{"formula": "orthorhombic Al3Cu2Ni", "sg": "No. 65", "xc": "DFT-PBEsol", "room-temperature resistivity [μΩ-cm]": 7.0}
{"formula": "Au2AgZn", "sg": "P4/mmm", "case": "at 4 GPa", "xc": "DFT-HSE06", "density of electronic states g(E) within roughly 0.2 eV on either side of the Fermi level [states/eV per atom]": 0.243, "mean Fermi velocity ⟨v_F⟩ [10⁵ m/s]": 11.29}
{"formula": "rhombohedral PtCoF6", "sg": "No. 148", "xc": "r2SCAN+rVV10", "net magnetic moment μ [μB/atom]": 0.38}
{"formula": "tetragonal HgAu2GeTe4", "sg": "No. 121", "case": "uniaxial strain ∥ [100]: -0.5%", "xc": "PET-MAD-S 1.6 (machine-learned potential)", "wavenumber of the lowest-lying optical phonon at the Brillouin zone centre (negative if imaginary) [cm-1]": 10.78}
{"formula": "Y4AsS3", "sg": "I4/mmm", "case": "on the lattice of Y4SbS3", "xc": "DFT-PBEsol", "ab-plane electron-phonon resistivity at 300 K [μΩ-cm]": 26.27, "e-ph resistivity at 300 K (I ∥ c) [μΩ-cm]": 26.34, "λ": 0.522, "mean free path l_e of conduction electrons at 300 K [nm]": 5.208}
{"formula": "tetragonal ordered Mg2.5Cd0.5Zn2Sn", "sg": "No. 139", "case": "under biaxial strain of +1.6% in the (001) plane", "xc": "DFT-r2SCAN", "remark": "without LO-TO splitting", "highest Γ-point phonon frequency [cm-1]": 237}
{"formula": "Be4Si3CN8", "sg": "C2", "xc": "DFT-PBEsol", "hole conductivity effective mass (directional harmonic mean) [m_e]": 1.242, "VRH shear modulus G [GPa]": 155.0, "isotropic Young's modulus in the Voigt–Reuss–Hill (VRH) scheme [GPa]": 382.0, "ω_max(Γ) of the simulation cell [cm-1]": 1023, "ν (Hill average)": 0.232, "longitudinal wave velocity of the polycrystalline aggregate [km s⁻¹]": 11.89}
{"formula": "orthorhombic AlGa2Mn3", "sg": "No. 65", "case": "+4.5% [010]/[001] shear strain", "xc": "mBEEF", "theoretical band gap E_g [eV]": 0.00}
{"formula": "monoclinic ordered MgHfAs0.5P1.5", "sg": "No. 6", "case": "at a pressure of 1.5 GPa", "xc": "DFT-r2SCAN", "average volume per atom [Å^3/atom]": 18.9}
{"formula": "CaNiAuSi2", "sg": "I-4m2", "xc": "HSE12s", "average volume per atom [Å^3/atom]": 17.0}
{"formula": "orthorhombic V2ScN3", "sg": "No. 71", "xc": "rSCAN", "density of electronic states g(E) within roughly 0.2 eV on either side of the Fermi level [states/eV per atom]": 0.605}
{"formula": "cubic InCuNiZr", "sg": "No. 216", "xc": "SCAN+rVV10", "average volume per atom [Å^3/atom]": 15.5}